Pd diffusion along the (10-12)[1-210] symmetric tilt grain boundary in hcp Ru / DFT-r2SCAN (remark: this method missed its lab check) / energy of the substitutional Pd above the most stable state of Pd there 0.00 eV / energy of the pair of substitutional Pd and a vacancy on Ru sites above the most stable state of Pd there 1.20 eV
beta-gallium(III) oxide (C2/m), hafnium-on-gallium substitution neighboring a vacancy on the gallium sublattice, charge 0, spin 1, on the Ga site with 4 O at a mean 1.84 Å and the Ga site with 4 O at a mean 1.84 Å, about C2h symmetry, nucleus: Ga with 6 O at 1.92 to 2.08 Å, 1.98 Å from the atom with the most spin, mean of 4 alike / DD-PBE0 on HSE06 geometries (remark: the isotropic part lacks core polarization) / isotropic ⁶⁹Ga hyperfine coupling a -41.3 MHz / axial ⁶⁹Ga hyperfine coupling b (A∥ = a + 2b) -0.31 MHz
amorphous oxide with a metal composition of In:Ga:Zn = 10:1:1, In atom (bonded to 5 O; 3.54 Å from the defect) at an O vacancy (charge +2; the missing O was bonded to 2 In and 1 Zn; nearest metals Zn at 1.9 Å, In at 2.2 Å, In at 2.3 Å, In at 3.2 Å and In at 3.5 Å) / DFT-r2SCAN (remark: not checked against measurements; a learned potential made the glass; without the cell's charged background, about 0.2 eV higher per unit of positive charge; with the core hole its sign may differ) / initial-state In 1s binding-energy shift (relative to its element's mean in the defect-free film) 0.17 eV / initial-state In 1s binding-energy shift (relative to the same atom without the defect) 0.03 eV
TS1, in water, for the HF2⁻ anion, accompanied by NH4⁺, cleaving the Si-O bond of Si(OSiH3)2(OH)-OH (SiO2 cluster model), 3 further explicit waters, etchant at 1 mol/L, its parts already together, associative path; at this point: Si-F forms / ωB97M-V/SMD//B3LYP-D4 / Si-O Wiberg bond order (bond to the leaving group) 0.70 / intrinsic atomic orbital charge on the central Si 1.89 e / intrinsic atomic orbital charge on the leaving O -0.87 e / Si-F Wiberg bond order (forming bond) 0.24
O atom transfer from adsorbed CH2C(O)CHCC to the Al-terminated NiAl(100) surface, leaving CH2CCHCC* / r2SCAN+rVV10//rev-vdW-DF2 (remark: the same calculation in rev-vdW-DF2 missed its lab check; no saddle was found on the path) / energy of the proposed path's top above the adsorbed reactant 0.97 eV
pristine aluminum (111) substrate, F atom (bonded to Al of the surface) of the adsorbed product of the step WF6 → WF5* + F*, coverage 0.91 per nm² / RPBE ΔSCF on r2SCAN+rVV10 geometries (remark: its lab check passed, but had no case like this; the product may have lower forms) / core-level F 1s binding energy (from the Fermi level, calibrated to one measured line) 683.64 eV
ruthenium aluminide (Pm-3m), randomly placed Zr atoms on Al sites, 2.8 per 100 lattice sites, or 6% of the Al sites / DFT-PBEsol / shortest distance from Zr to the nearest Zr 3.12 Å / shortest distance from Zr to the nearest Al 2.92 Å / shortest distance from Zr to the nearest Ru 2.60 Å / shortest distance from Al to the nearest Al 2.92 Å / shortest distance from Al to the nearest Ru 2.52 Å / shortest distance from Ru to the nearest Ru 2.86 Å
BHOC(CH3)(CHC(CH3)(O)) adsorbed on Rh(100) / r2SCAN+rVV10//rev-vdW-DF2 (remark: the same calculation in rev-vdW-DF2 missed its lab check; a bond is so stretched that an adsorbate may be little more than its pieces; some starts fell apart, so it may be short-lived) / formation energy (against BH3(g), H2O(g), CH4(g) and H2(g)) 1.64 eV
encounter complex of Ga(CH3)3 and (CH3)3CNH2 in the gas-phase protolysis yielding Ga((CH3)3CNH)(CH3)2 and CH4, singlet / r2SCAN-D4//ωB97X-D3(BJ) (remark: not checked against measurements) / enthalpy at 298 K relative to the separated reactants -83.5 kJ/mol
CH3NH on Al/Cu-terminated θ-CuAl2(101) / rev-vdW-DF2 / shortest bond from adsorbate N to surface Al 1.89 Å / shortest bond from adsorbate N to surface Cu 2.08 Å / C-H bond length within the adsorbate 1.10 Å / C-N bond length within the adsorbate 1.48 Å / N-H bond length within the adsorbate 1.02 Å
pristine cobalt (0001) substrate, surface Co atom (bonded to 9 Co, and to Hf of the adsorbate; 0.2 Å below the adsorbate-free surface's top heavy atom) beside intact adsorbed HfI4, coverage 1.19 per nm² / r2SCAN+rVV10 / shortest bond length Co-Co 2.30 Å / longest bond length Co-Co 2.47 Å / bond length Co-Hf (to the adsorbate) 2.31 Å
amorphous SiO2 with 4.1 F/nm², etch step (*O)SiF3 + CF3(g) → *O• + SiF3(CF3)(g) (CF3• breaking the last Si-O back bond, from the Si side; once the site has reacted with 2 HF), at a site where one Si atom starts bonded to F at 1.56, F at 1.57, F at 1.57, O at 1.60 Å, 1.45 nm² cell / r2SCAN+rVV10 (remark: one patch of a glass that a learned potential made; one site of one small amorphous model; the surface is metastable, as it has a lower form) / Bader charge of the reacting O atom at the transition state -1.54 e / Bader charge of the reacting Si atom at the transition state 3.31 e / Bader charge of the reacting C atom at the transition state 1.40 e
amorphous Ga-Zn mixed oxide with a molar Ga-to-Zn ratio of 5:1, O atom (neighbours Ga at 1.81 Å (which has 4 O), Ga at 1.82 Å (4 O), Zn at 2.07 Å (4 O); 3.41 Å from the defect) at an O vacancy (charge 0; the missing O was bonded to 2 Ga and 1 Zn; nearest metals Ga at 1.2 Å, Ga at 1.6 Å, Zn at 2.5 Å, Ga at 3.1 Å and Ga at 3.3 Å) / r2SCAN with a full core hole (remark: such values missed their lab check; a learned potential made the glass) / shift of the onset of the O K-edge absorption (relative to the same atom without the defect) -0.36 eV / shift of the centroid of the O K-edge absorption (relative to the same atom without the defect) 0.22 eV
Ir(111) with a quarter monolayer of O adsorbed at fcc hollows in a (2×2) pattern, surface Ir atom (bonded to 9 Ir, and to Cl of the adsorbate; 1.2 Å below the adsorbate-free surface's top heavy atom; one of 3 alike) beside reacted SnCl4 (split into ClSn (on Ir) and 3 × Cl (on Ir)), coverage 0.98 per nm² / r2SCAN+rVV10 (remark: other products may be lower) / shortest bond length Ir-Ir 2.71 Å / longest bond length Ir-Ir 2.73 Å / bond length Ir-Cl (to the adsorbate) 2.37 Å
bare Cu(111), surface Cu atom (bonded to 9 Cu, and to Cl and Mo of the adsorbate; 0.2 Å above the adsorbate-free surface's top heavy atom; one of 2 alike) beside the adsorbed product of the step MoO2Cl2 → MoOCl2* + O*, coverage 1.14 per nm² / r2SCAN+rVV10 (remark: not fully relaxed in its magnetic state; the product may have lower forms) / shortest bond length Cu-Cu 2.48 Å / longest bond length Cu-Cu 2.62 Å / bond length Cu-Cl (to the adsorbate) 2.45 Å / bond length Cu-Mo (to the adsorbate) 3.12 Å
(001)-oriented polar orthorhombic Hf0.5Zr0.5O2 (space group Pca2_1) between short-circuited tantalum-terminated TaN(111) electrodes, 8 cation planes thick, ordered alloy, rock-salt TaN strained to fit the film, abrupt single-domain model, polarization counted from cubic fluorite, with 1/2 O added for each outermost cation at its top interface, polarized away from the top interface / TASK on r2SCAN+rVV10 geometries (remark: not checked against measurements; an electrode reconstructed) / out-of-plane electric field in the film (negative if it opposes the polarization) 6.8 MV/cm